DFT results

HSE06 predicts that interstitial O near the Al2O3/GaN(0001) interface (2.2 Å into the GaN from interface 1, the Ga face, (0001), of GaN against Al2O3, bonded to 4 Ga at charge +2, bonded to 3 Ga at charge -2) (remark: one site in one model) has a M_tot (spin) for charge state 0 of 0.00 Bohr magnetons, a minimum bond length at the O atom (O–N bond), charge state 0 of 1.435 Å and an IAO charge on the oxygen atom (q = 0) of -0.54 e. HSE06 gives an O vacancy near the interface of orthorhombic HfO2(100) on amorphous Al2O3 (5.8 Å into the orthorhombic HfO2 from interface 2, at a site bonded to 3 Hf) (remark: one site in one model) a M_tot (spin) for charge state -1 of 1 Bohr magnetons, a minimum Hf–Hf distance across the vacancy (q = -1) of 3.38 Å and a largest local magnetic moment by Hirshfeld analysis, on Hf, charge state -1 of 0.28 Bohr magnetons. HSE06 gives O on N's site with added H near the interface of pseudomorphic Al0.25Ga0.75N on GaN(0001) (4.2 Å into the GaN from interface 1, the Ga face, (0001), of GaN against Al0.25Ga0.75N) (remark: one site in one model) a M_tot (spin) for charge state +1 of 1 Bohr magnetons and a largest local magnetic moment by Hirshfeld analysis, on Ga, charge state +1 of 0.28 Bohr magnetons. HSE06 predicts that Ta_Hf paired with an adjacent V_S in unsupported monolayer 1T-HfS2 (remark: the spin is unsure; such sites, shapes and spins missed their lab check) has a total spin magnetization for charge state -1 of 0.0 Bohr magnetons. HSE06 gives carbon substituting for oxygen together with added fluorine near the amorphous HfO2/amorphous InGaZnO4 interface (0.9 Å into the amorphous InGaZnO4 from interface 1) (remark: one site in one model) a M_tot (spin) for charge state -1 of 0.00 Bohr magnetons. HSE06 predicts that near-interface V_O in a Hf0.5Zr0.5O2/SiO2/Si(001) heterostructure (1.3 Å into the amorphous SiO2 from interface 4, the lower (001) face of Si against SiO2, at a site bonded to 2 Si) (remark: one site in one model) has a M_tot (spin) for charge state +2 of 0.00 Bohr magnetons and a minimum Si–Si distance across the vacancy (q = +2) of 4.37 Å. HSE06 gives OH on As's site in free-standing monolayer arsenene (buckled honeycomb) (remark: such sites, shapes and spins missed their lab check) a total spin magnetization for charge state +1 of 1 Bohr magnetons, a total spin magnetization for charge state 0 of 0.0 Bohr magnetons and a total spin magnetization for charge state -1 of 1 Bohr magnetons. HSE06 gives near-interfacial V_O defect with one S atom added, a-SiO2 on a-InGaZnO4 (5.6 Å into the amorphous SiO2 from interface 1) (remark: one site in one model) a M_tot (spin) for charge state +1 of 1 Bohr magnetons, a minimum bond length at the S atom (S–Si bond), charge state +1 of 2.084 Å, an IAO charge on the sulfur atom (q = +1) of -0.17 e and a largest local magnetic moment by Hirshfeld analysis, on S, charge state +1 of 0.83 Bohr magnetons. RPBE-D3(0) on r2SCAN+rVV10 geometries gives a single N atom with free-standing graphene containing a 21.8° tilt boundary of 5- and 7-membered rings (at the transition state for passing through) (remark: bonds of the sheet break open) a M_tot (spin) of 0.86 Bohr magnetons. HSE06 gives interstitial O near the interface of amorphous HfO2 on amorphous In2O3 (3.1 Å into the amorphous HfO2 from interface 1, bonded to 3 Hf at charge 0, bonded to 3 Hf at charge -2) (remark: one site in one model; the defect moves or rebonds away from this site; its depth differs with its charge) a M_tot (spin) for charge state -2 of 0.00 Bohr magnetons, a minimum bond length at the O atom (O–Hf bond), charge state -2 of 2.068 Å and an IAO charge on the oxygen atom (q = -2) of -0.79 e. HSE06 predicts that Pd adatom on a freestanding 1T-phase ZrS2 monolayer (remark: such sites, shapes and spins missed their lab check) has a total spin magnetization for charge state +2 of 2 Bohr magnetons, a nearest-neighbor Pd–S distance in charge state +2 of 2.36 Å, a Δz of Pd above the outermost atomic plane (q = +2) of 1.19 Å, a QB(Pd) at q = +2 of 0.53 e, a total spin magnetization for charge state +1 of 1 Bohr magnetons and a nearest-neighbor Pd–S distance in charge state +1 of 2.34 Å. HSE06 gives interstitial H near the interface of HfO2 on GaN(0001) (0.1 Å into the GaN from interface 2, the N face, (000-1), of GaN against HfO2, bonded to 1 N at charge +1, bonded to 3 Hf at charge -1) (remark: one site in one model; the H stays a proton, with its electrons on the stack's own atoms) a M_tot (spin) for charge state 0 of 1 Bohr magnetons, a minimum bond length at the H atom (H–N bond), charge state 0 of 1.025 Å, an IAO charge on the hydrogen atom (q = 0) of 0.27 e and a largest local magnetic moment by Hirshfeld analysis, on Hf, charge state 0 of 0.33 Bohr magnetons. HSE06 gives Al_Zr defect near the interface between amorphous ZrO2 and the amorphous Al2O3 beneath it (2.7 Å into the amorphous ZrO2 from interface 1, at a site bonded to 8 O) (remark: one site in one model) a M_tot (spin) for charge state 0 of 1 Bohr magnetons, a minimum bond length at the Al atom (Al–O bond), charge state 0 of 1.759 Å, an IAO charge on the aluminum atom (q = 0) of 1.24 e and a largest local magnetic moment by Hirshfeld analysis, on O, charge state 0 of 0.63 Bohr magnetons. HSE06 gives In_As close to the HfO2–InAs(001) interface, InAs In-terminated (5.0 Å into the InAs from interface 2, the lower cation-terminated (001) face of InAs against HfO2, at a site bonded to 4 In) (remark: one site in one model) a M_tot (spin) for charge state 0 of 0.00 Bohr magnetons, a shortest bond length of the In atom, to In, charge state 0 of 2.703 Å and an IAO charge on the indium atom (q = 0) of -0.14 e. HSE06 predicts that a V_N–2H complex near the Al2O3/Al0.25Ga0.75N(0001) interface (1.5 Å into the Al0.25Ga0.75N from interface 1, the Ga face, (0001), of Al0.25Ga0.75N against Al2O3) (remark: one site in one model) has a M_tot (spin) for charge state -1 of 0.00 Bohr magnetons. HSE06 predicts that an As dangling bond (backed by two Ga) with added SH near the interface of Al2O3 on As-terminated GaAs(001) (0.7 Å into the GaAs from interface 1, the upper As-terminated (001) face of GaAs against Al2O3) (remark: one site in one model) has a M_tot (spin) for charge state +1 of 1 Bohr magnetons and a largest local magnetic moment by Hirshfeld analysis, on As, charge state +1 of 0.34 Bohr magnetons.